{"compound": "oxygen adsorbed on a single atomic layer of cobalt on copper (111) subjected to -1.5% strain", "method": "the mean of r2SCAN and BEEF-vdW", "O adsorption energy at 1/4 ML [eV]": -2.85, "energy of swapping the top two layers under oxygen [eV/atom]": 0.56}
{"compound": "O/Pt/Cu/Pt(111)", "method": "BEEF-vdW (VASP, free layers: 2, k points: 12, layers: 4)", "O adsorption energy at 1/4 ML [eV]": -0.72}
{"compound": "oxygen adsorbed on a single atomic layer of nickel on cobalt (0001) subjected to -3% strain", "method": "the mean of r2SCAN and BEEF-vdW", "O adsorption energy at 1/4 ML [eV]": -2.04, "change in work function at 1/4 ML [eV]": 1.05, "energy of swapping the top two layers under oxygen [eV/atom]": -0.14}
{"compound": "+2% strained Ni/Ni/Cu(111) slab with adsorbed O atoms", "method": "the mean of r2SCAN and BEEF-vdW", "O adsorption energy at 1/4 ML [eV]": -2.50, "O adsorption energy from 1/4 to 1/2 ML [eV]": -1.84, "O adsorption energy from 1/2 to 1 ML [eV]": -0.52, "change in work function at 1/4 ML [eV]": 0.82, "upright O vibration at 1/4 ML [cm⁻¹]": 435, "energy of swapping the top two layers under oxygen [eV/atom]": 0.00}
{"compound": "O-covered Pd–Pt–Pd(111) surface under a strain of -3%", "method": "the mean of r2SCAN and BEEF-vdW", "O adsorption energy at 1/4 ML [eV]": -1.14, "O adsorption energy from 1/4 to 1/2 ML [eV]": -0.34, "energy of swapping the top two layers under oxygen [eV/atom]": 0.083}
{"compound": "O/Rh(1 ML)/Os(0001)", "method": "the mean of r2SCAN and BEEF-vdW", "O adsorption energy at 1/4 ML [eV]": -1.86, "O adsorption energy from 1/4 to 1/2 ML [eV]": -1.35, "O adsorption energy from 1/2 to 1 ML [eV]": -0.78, "change in work function at 1/4 ML [eV]": 0.89, "upright O vibration at 1/4 ML [cm⁻¹]": 500, "energy of swapping the top two layers under oxygen [eV/atom]": 0.10}
{"compound": "oxygen on Pt(111) at +5% strain", "method": "HSE06 (our DFT code)", "O adsorption energy at 1/4 ML [eV]": -1.59, "change in work function at 1/4 ML [eV]": 0.28}
{"compound": "O/Al(1 ML)/Ru(0001)", "method": "PET-MAD (a learned potential)", "O adsorption energy at 1/4 ML [eV]": -5.16, "O adsorption energy from 1/4 to 1/2 ML [eV]": -5.17, "O adsorption energy from 1/2 to 1 ML [eV]": -5.82, "upright O vibration at 1/4 ML [cm⁻¹]": 430}
{"compound": "O/Mo(1 ML)/Re(0001)", "method": "PET-MAD (a learned potential)", "O adsorption energy at 1/4 ML [eV]": -5.78, "O adsorption energy from 1/4 to 1/2 ML [eV]": -5.04, "O adsorption energy from 1/2 to 1 ML [eV]": -4.56, "upright O vibration at 1/4 ML [cm⁻¹]": 542}
{"compound": "oxygen on Co(0001) at -3.5% strain", "method": "the mean of r2SCAN and BEEF-vdW", "O adsorption energy at 1/4 ML [eV]": -2.40, "O adsorption energy from 1/4 to 1/2 ML [eV]": -1.38, "O adsorption energy from 1/2 to 1 ML [eV]": -0.36, "change in work function at 1/4 ML [eV]": 0.85, "upright O vibration at 1/4 ML [cm⁻¹]": 529, "energy of swapping the top two layers under oxygen [eV/atom]": 0.00}
{"compound": "oxygen on +2%-strained Rh_ML/Ir/Ag(111)", "method": "RPA (VASP, free layers: 2, layers: 4)", "O adsorption energy at 1/4 ML [eV]": -2.15, "O adsorption energy from 1/4 to 1/2 ML [eV]": -1.80}
{"compound": "O/Al(1 ML)/Pt(111)", "method": "the mean of r2SCAN and BEEF-vdW", "O adsorption energy at 1/4 ML [eV]": -4.70, "O adsorption energy from 1/4 to 1/2 ML [eV]": -5.02, "O adsorption energy from 1/2 to 1 ML [eV]": -5.53, "change in work function at 1/4 ML [eV]": 0.17, "upright O vibration at 1/4 ML [cm⁻¹]": 445, "energy of swapping the top two layers under oxygen [eV/atom]": 1.3}
{"compound": "oxygen adsorbed on a single atomic layer of rhenium on platinum (111) subjected to -3% strain", "method": "r2SCAN (VASP, free layers: 2, k points: 12, layers: 6)", "O adsorption energy at 1/4 ML [eV]": -3.35, "O adsorption energy from 1/4 to 1/2 ML [eV]": -3.29, "O adsorption energy from 1/2 to 1 ML [eV]": -2.96}
{"compound": "atomic oxygen on a +10% strained Pd(111) surface", "method": "HSE06 (our DFT code, free layers: 2, layers: 4)", "O adsorption energy at 1/4 ML [eV]": -1.04, "change in work function at 1/4 ML [eV]": 0.71}
{"compound": "atomic oxygen on a +1.5% strained Ni(111) surface", "method": "BEEF-vdW (VASP)", "O adsorption energy at 1/4 ML [eV]": -2.23, "change in work function at 1/4 ML [eV]": 0.80}
{"compound": "O-covered Os–Pt–Os(0001) surface under a strain of +4%", "method": "r2SCAN (VASP, free layers: 2, k points: 12, layers: 4)", "O adsorption energy at 1/4 ML [eV]": -3.43, "change in work function at 1/4 ML [eV]": -0.30}
{"compound": "oxygen adsorbed on a single atomic layer of iridium on palladium (111) subjected to +0.5% strain", "method": "r2SCAN (VASP, four layers)", "O adsorption energy at 1/4 ML [eV]": -2.37, "change in work function at 1/4 ML [eV]": 0.11}
{"compound": "oxygen adsorbed on a single atomic layer of ruthenium on iridium (111) subjected to +8% strain", "method": "r2SCAN (VASP, free layers: 2, k points: 12, layers: 4)", "O adsorption energy at 1/4 ML [eV]": -3.67, "O adsorption energy from 1/4 to 1/2 ML [eV]": -2.71}
{"compound": "atomic oxygen on a +3.6% strained Ru(0001) surface", "method": "the mean of r2SCAN and BEEF-vdW", "O adsorption energy at 1/4 ML [eV]": -3.09, "energy of swapping the top two layers under oxygen [eV/atom]": 0.00}
{"compound": "atomic oxygen on a -2% strained Re(0001) surface", "method": "r2SCAN (VASP, free layers: 3, k points: 12, layers: 7)", "O adsorption energy at 1/4 ML [eV]": -3.52, "O adsorption energy from 1/4 to 1/2 ML [eV]": -3.49}
{"compound": "O/Ir(1 ML)/Rh(111)", "method": "the mean of r2SCAN and BEEF-vdW", "O adsorption energy at 1/4 ML [eV]": -1.56, "energy of swapping the top two layers under oxygen [eV/atom]": -0.23}
{"compound": "oxygen on Sc(0001) at +0.7% strain", "method": "RPA (GPAW, cutoff ev: 390)", "O adsorption energy at 1/4 ML [eV]": -6.56}
{"compound": "atomic oxygen on a -3% strained Tc(0001) surface", "method": "HSE06 (our DFT code, free layers: 2, k points: 12, layers: 4)", "O adsorption energy at 1/4 ML [eV]": -3.42, "change in work function at 1/4 ML [eV]": 0.43}
{"compound": "atomic oxygen on a +1.5% strained Rh(111) surface", "method": "HSE06 (our DFT code, free layers: 2, k points: 24, layers: 4)", "O adsorption energy at 1/4 ML [eV]": -1.95, "change in work function at 1/4 ML [eV]": 0.82}